Simulation summary

Au3 Li2 Mg1 (P4/mmm) was studied in r2SCAN, where its mass density equals 11.09 g/cc, its energy above the convex hull of competing phases equals 4 meV atom⁻¹, its cohesive energy equals 3.08 eV/atom and its total density of states (TDOS) at E$_F$ equals 0.26 per eV per atom.

Zn2InO2(BO3) (Pbam) was studied in r2SCAN, where its mass density equals 5.88 g/cc and its cohesive energy equals 4.82 eV/atom.

O5 Ta1 V1 (P2$_1$/c) (ISPIN = 1) was studied in r2SCAN, where its mass density equals 5.67 g/cc and its cohesive energy equals 6.64 eV/atom.

matlockite-type CaHCl was studied in r²SCAN+rVV10, where its mass density equals 2.59 g/cc, its energy above the convex hull of competing phases equals -42 meV atom⁻¹ and its cohesive energy equals 3.76 eV/atom. As measured, CaHCl (P4/nmm) has a density of 2.45 g/cm³ (PbClF type, 298 K).

Within r2SCAN, Cu2 H4 K1 Rb1 (C2) is found to have a mass density of 3.19 g/cc, an energy above the convex hull of competing phases of 3 meV atom⁻¹ and a cohesive energy of 2.54 eV/atom.

Ca3 Ga2 O12 Ti3 (Ia$\bar{3}$d) was studied in r2SCAN, where its mass density equals 4.10 g/cc, its energy above the convex hull of competing phases equals 26 meV atom⁻¹ and its cohesive energy equals 6.08 eV/atom.

H6 La1 Mg1 Na1 (P3m1) was studied in r2SCAN, where its mass density equals 3.29 g/cc, its energy above the convex hull of competing phases equals 30 meV atom⁻¹ and its cohesive energy equals 2.74 eV/atom.

Br1 La1 Se1 (Pca2$_1$) was studied in r²SCAN+rVV10, where its mass density equals 5.22 g/cc, its energy above the convex hull of competing phases equals 25 meV atom⁻¹ and its cohesive energy equals 5.11 eV/atom.

Within r²SCAN+rVV10, Ge2 Ni2 Y1 (I4/mmm) is found to have a mass density of 7.42 g/cc, an energy above the convex hull of competing phases of -45 meV atom⁻¹, a cohesive energy of 5.19 eV/atom and a total density of states (TDOS) at E$_F$ of 0.60 per eV per atom.

Within r2SCAN, Li6PbSi (P4/mmm) is found to have a mass density of 3.49 g/cc, an energy above the convex hull of competing phases of 40 meV atom⁻¹, a cohesive energy of 2.42 eV/atom and a total density of states (TDOS) at E$_F$ of 0.32 per eV per atom.

Ca4 K1 S12 Ta3 (I$\bar{4}$2d) was studied in r2SCAN, where its mass density equals 3.40 g/cc, its energy above the convex hull of competing phases equals 56 meV atom⁻¹ and its cohesive energy equals 5.05 eV/atom.

Within r²SCAN+rVV10, Lu2IrH3 (Immm) is found to have a mass density of 12.76 g/cc, a cohesive energy of 4.72 eV/atom and a total density of states (TDOS) at E$_F$ of 0.217 per eV per atom.

Within r2SCAN, Li4 Ru1 (I4/m) is found to have a mass density of 3.00 g/cc, a cohesive energy of 2.18 eV/atom and a total density of states (TDOS) at E$_F$ of 0.448 per eV per atom.

Within r2SCAN, Br5 F1 Ga2 Sr1 (P2$_1$2$_1$2$_1$) is found to have a mass density of 3.89 g/cc, an energy above the convex hull of competing phases of 53 meV atom⁻¹ and a cohesive energy of 3.33 eV/atom.

Be2(BO3)(ClO2) (C2) was studied in r²SCAN+rVV10, where its mass density equals 2.46 g/cc and its cohesive energy equals 5.32 eV/atom.

Be1 Li1 N1 (P2$_1$/c) was studied in r²SCAN+rVV10, where its mass density equals 1.99 g/cc and its cohesive energy equals 4.46 eV/atom.

Ga1 I5 Pb1 (I$\bar{4}$) was studied in r²SCAN+rVV10, where its mass density equals 5.24 g/cc and its cohesive energy equals 2.50 eV/atom.

Within r2SCAN, Cu1 Ge1 Zr1 (I4/mmm) is found to have a mass density of 7.71 g/cc, an energy above the convex hull of competing phases of -44 meV atom⁻¹, a cohesive energy of 5.13 eV/atom and a total density of states (TDOS) at E$_F$ of 0.27 per eV per atom.

Au3 H7 Li2 V8 (I4mm) was studied in r2SCAN, where its mass density equals 8.62 g/cc, its energy above the convex hull of competing phases equals 87 meV atom⁻¹, its cohesive energy equals 3.58 eV/atom and its total density of states (TDOS) at E$_F$ equals 0.43 per eV per atom.

Within r2SCAN, H3 Li3 Pd1 (P6$_3$/m) is found to have a mass density of 2.53 g/cc, an energy above the convex hull of competing phases of 70 meV atom⁻¹ and a cohesive energy of 2.66 eV/atom.

C1 Nb3 P2 (P6$_3$/mmc) was studied in r²SCAN+rVV10, where its mass density equals 6.80 g/cc, its energy above the convex hull of competing phases equals -25 meV atom⁻¹, its cohesive energy equals 6.86 eV/atom and its total density of states (TDOS) at E$_F$ equals 0.27 per eV per atom.

H4 La1 Ru1 (Ama2) was studied in r²SCAN+rVV10, where its mass density equals 6.62 g/cc, its energy above the convex hull of competing phases equals -24 meV atom⁻¹, its cohesive energy equals 3.94 eV/atom and its total density of states (TDOS) at E$_F$ equals 0.11 per eV per atom.

Bi2 I5 La1 Te2 (Pm) was studied in r2SCAN, where its mass density equals 5.60 g/cc, its energy above the convex hull of competing phases equals 21 meV atom⁻¹ and its cohesive energy equals 2.87 eV/atom.

Ag9 Ga3 Ti4 (P4/mmm) was studied in r²SCAN+rVV10, where its mass density equals 8.72 g/cc, its cohesive energy equals 3.78 eV/atom and its total density of states (TDOS) at E$_F$ equals 0.441 per eV per atom.

Li5 Na1 Sb2 (P$\bar{4}$m2) was studied in r2SCAN, where its mass density equals 3.21 g/cc, its energy above the convex hull of competing phases equals 64 meV atom⁻¹ and its cohesive energy equals 2.41 eV/atom.

Ag1 S1 Se1 (P2/m) was studied in r2SCAN, where its mass density equals 5.52 g/cc, its energy above the convex hull of competing phases equals 15 meV atom⁻¹, its cohesive energy equals 2.85 eV/atom and its total density of states (TDOS) at E$_F$ equals 0.44 per eV per atom.

Within PBE, TiMo2C (I4/mmm) is found to have a mass density of 7.67 g/cc, an energy above the convex hull of competing phases of 60 meV atom⁻¹, a cohesive energy of 6.80 eV/atom and a total density of states (TDOS) at E$_F$ of 0.32 per eV per atom.

Within r²SCAN+D4, Dy1 I1 S1 (Pmmn) is found to have a mass density of 5.15 g/cc and an energy above the convex hull of competing phases of -12 meV atom⁻¹. Experiment gives Dy1 I1 S1 (hexagonal) a density of 5.23 g/cm³ (X-ray density).

Within r²SCAN+rVV10, Fe1 Rb1 S1 Se1 (Immm) is found to have a mass density of 3.83 g/cc, an energy above the convex hull of competing phases of 3 meV atom⁻¹ and a cohesive energy of 3.87 eV/atom.

Within r2SCAN, As1 Cu1 Se4 Zn1 (I$\bar{4}$) is found to have a mass density of 5.33 g/cc, an energy above the convex hull of competing phases of 51 meV atom⁻¹ and a cohesive energy of 2.92 eV/atom.

Fe2P-type Mn$_2$P was studied in r2SCAN, where its mass density equals 6.27 g/cc, its energy above the convex hull of competing phases equals 13 meV atom⁻¹, its cohesive energy equals 3.82 eV/atom and its total density of states (TDOS) at E$_F$ equals 0.48 per eV per atom. In the lab, it shows a density of 6.333 g/cm³ (X-ray).

As1 Ba1 Cd1 Sn1 (P4/nmm) was studied in r2SCAN, where its mass density equals 6.12 g/cc, its energy above the convex hull of competing phases equals 104 meV atom⁻¹, its cohesive energy equals 2.97 eV/atom and its total density of states (TDOS) at E$_F$ equals 0.28 per eV per atom.